crystal & symmetry & system & theory & remark & result \\
\hline
Eu2Ag3TaN4 & C2/c & - & PBE+U & - & a 12.37 angstrom; length of lattice vector b 6.033 angstrom; c 10.96 angstrom; β angle of the conventional unit cell 117.3 deg \\
TiSnSi$_{2}$O$_{8}$ & Immm & - & PBE+U & - & calculated minimum direct energy gap 2.496 eV \\
GeS & - & sheet, -0.8% uniaxial strain in its plane, at right angles to a shortest lattice vector & GGA-PBEsol & - & electron effective mass 0.17 m_e \\
CoHf3O4F6 & Fm-3m & - & PBE+U & - & formation energy per atom -3.6 eV atom⁻¹ \\
hafnium(IV) chloride & P2/c & under uniaxial strain of -0.5% in the [001] direction & GLLB-SC & doubtful & hole effective mass (harmonic mean over directions) 1.784 m_e \\
Co3PtGeSi3 & R3 & -0.75% biaxial strain in the (11-20) plane & PET-OMat-S (machine-learned potential) & - & strain energy 1.330 meV per atom; mean biaxial stress (tension positive) -2.286 GPa \\
NbRuCoAl & P4mm & under uniaxial strain of +1% in the [001] direction & SevenNet-0 (machine-learned potential) & doubtful: it relaxed to a cell whose proportions differ from the given one's by over 8% & volume 14 Å3/atom \\
CrAl$_{9}$Sn$_{3}$Si$_{5}$ & P$\bar{6}$2m & - & GGA-PBE & - & maximum site-projected spin moment 0.000 Bohr magnetons \\
2H-chromium diselenide & - & biaxial ε$_{∥}$ = +1%, (0001) plane & rev-vdW-DF2 & - & strain energy 2.263 meV per atom; mean biaxial stress (tension positive) 1.966 GPa \\
FeCoB & Ima2 & biaxial ε$_{∥}$ = +3%, (001) plane & GGA-PBEsol & - & DOS near E$_{F}$ (about ±0.2 eV) 0.738 states/eV per atom; spin polarisation near the Fermi level -27.38 %; maximum site-projected spin moment 2.017 Bohr magnetons; strain energy 21.23 meV per atom; mean biaxial stress (tension positive) 12.93 GPa \\
WMo$_{3}$N$_{4}$ & P2/m & - & PET-MAD-S 1.6 (machine-learned potential) & - & volume 10 Å3/atom \\
Li$_{4}$ZrCO$_{6}$ & C2 & - & MACE-MPA-0 (machine-learned potential) & - & lowest zone-center optical phonon frequency (negative if imaginary) -75.98 1/cm \\
Na$_{3}$Ag$_{2}$ & P4/mmm & under an applied pressure of 2 GPa & GGA-PBEsol & - & a 3.630 angstrom; c 16.65 angstrom; theoretical density 4.308 g/cm³; avg. NN distance r$_{NN}$ 3.019 angstrom \\
Te$_{2}$MoO$_{9}$ & Cmmm & - & PET-OMat-S (machine-learned potential) & - & Hill shear modulus 101.0 GPa; VRH-averaged elastic modulus E 243.7 GPa \\
BaLaBiCl$_{8}$ & C2 & under uniaxial strain of -1% in the [010] direction & vdW-DF-C09 & - & calculated energy band gap 3.0 eV \\
LaBiGa$_{2}$O$_{6}$ & P$\bar{3}$m1 & - & MS2 & - & electron effective mass 0.53 m_e \\